Calculated properties

r2SCAN+rVV10 gives a full inhibitor layer of octylphosphonic acid (bound by OctPO3H2 + OH* → PC8H17O3* + H* + H2O) on a-HfO2 with a surface OH coverage of 6.7 per nm² (inhibitor coverage 5.0 nm⁻² (molecules), 1.19 nm² cell) (remark: one patch of a glass that a learned potential made; sensitive to the site; some protons have moved; the first product reacted further) a mean oxygen-hafnium bond length to the surface of 2.20 Å, an average Bader partial charge of the largest surface-bound fragment of a molecule of -0.86 e and a change in the cell's dipole moment from the uninhibited surface (positive if its positive end points outward) of -0.27 e Å.